Simulation summary

We ran HSE06 + SOC on In2CuAgSe4 [I-42m, tetragonal] and found that its electron mass in the lightest direction is 0.085 m_e, its electron mass in the heaviest direction is 0.087 m_e, its electron density of states mass is 0.078 m_e, its effective density of conduction states at 300 K is 5.5e+17 per cm³, its hole mass is 0.74 m_e and its hole mass in the lightest direction is 0.69 m_e.